DFT results

When a (010)-oriented Sc₂Ge₂Te₅ surface in #8 (11.7 Å thick film) is calculated with DFT (r2SCAN), the surface energy is 0.20 J/m^2. We ran hybrid DFT (HSE06) on a (110)-oriented Au₈Ga₂Sb surface in #12 (11.2 Å thick film) (remark: doubtful: it includes the strain energy of another functional's geometry) and found that its surface energy is 0.53 J/m^2. We ran hybrid DFT (HSE06) on the (11-20) surface of ScIn3GaN5 in R3m (3.4 Å film) and found that its surface energy is 1.21 J/m^2. We ran PET-OMat-S (machine-learned potential) on a (100)-oriented Mn₂Fe₅Co surface in #107 (3.9 Å thick film) and found that its surface energy is 2.51 J/m^2. When a (110)-oriented TiRuRhAl surface in #216 (4.3 Å thick film) is calculated with DFT (PBEsol), the surface energy is 2.53 J/m^2. When a (110)-oriented LaNb₂O₆ surface in #12 (11.0 Å thick film) is calculated with SevenNet-l3i5 (machine-learned potential), the surface energy is 0.58 J/m^2. We ran DFT (r2SCAN) on a (100)-oriented HfNb₆Mo₂ surface in #12 (9.8 Å thick film) and found that its surface energy is 2.90 J/m^2. We ran DFT (PBEsol) on the (010) surface of Sr2PtZn in P21/m (8.8 Å film) and found that its surface energy is 0.70 J/m^2. When a (112̄0)-oriented MgBeSe₂ surface in #156 (5.8 Å thick film) is calculated with DFT (r2SCAN), the surface energy is 0.39 J/m^2. We ran DFT (PBEsol) on a (010)-oriented Rb₂ZrCl₄Br₂ surface in #12 (7.2 Å thick film) and found that its surface energy is 0.07 J/m^2. When the (110) surface of Y3Ag2In in P4/mmm (5.1 Å film) is calculated with HSE03 (remark: doubtful: it includes the strain energy of another functional's geometry), the surface energy is 1.03 J/m^2. When a (101̄0)-oriented Sc₃AgAl₃Ge₂ surface in #189 (17.5 Å thick film) is calculated with PET-OMat-S (machine-learned potential), the surface energy is 1.09 J/m^2. When the (100) surface of Cd3Zn2Te5 in I-4m2 (6.7 Å film) is calculated with hybrid DFT (HSE06), the surface energy is 0.27 J/m^2. We ran DFT (PBEsol) on a (100)-oriented NpPd₂Ge₂ surface in #139 (8.2 Å thick film) and found that its surface energy is 1.53 J/m^2. When a (0001)-oriented TiMo₄ surface in #166 (4.5 Å thick film) is calculated with EAM (force field), the surface energy is 2.79 J/m^2. When a (112̄0)-oriented ScHf₂N₃ surface in #164 (9.5 Å thick film) is calculated with DFT (PBEsol), the surface energy is 3.09 J/m^2. We ran MACE-MPA-0 (machine-learned potential) on a (010)-oriented ordered InP₀.₈Sb₀.₂ surface in #44 (10.6 Å thick film) and found that its surface energy is 0.51 J/m^2. When the (010) surface of MgSc6Cu5 in Cmmm (6.9 Å film) is calculated with hybrid DFT (HSE06) (remark: doubtful: it includes the strain energy of another functional's geometry), the surface energy is 1.34 J/m^2. When a (110)-oriented V₄W₃Mn surface in #123 (4.2 Å thick film) is calculated with DFT (r2SCAN), the surface energy is 3.18 J/m^2. When a (110)-oriented FeIr₂Ni₈ surface in #12 (3.4 Å thick film) is calculated with DFT (r2SCAN) (remark: doubtful), the surface energy is 2.68 J/m^2. When a (100)-oriented ScCuOS surface in #129 (10.8 Å thick film) is calculated with r2SCAN+D3(BJ)-ATM (remark: doubtful: the cells may differ in a second way, such as a distortion that only some of them made, so their differences needn't come from the stated change), the surface energy is 1.01 J/m^2. When a (110)-oriented RhCo₃ surface in #123 (5.4 Å thick film) is calculated with DFT (LDA) (remark: doubtful: it includes the strain energy of another functional's geometry), the surface energy is 3.28 J/m^2. When a (100)-oriented Sc₂Ti₂Sn₂O surface in #139 (8.2 Å thick film) is calculated with HISS (remark: doubtful: it includes the strain energy of another functional's geometry), the surface energy is 1.42 J/m^2. We ran DFT (PBEsol) on a (010)-oriented Hf₃TaNb₂C₆ surface in #12 (4.8 Å thick film) and found that its surface energy is 3.75 J/m^2.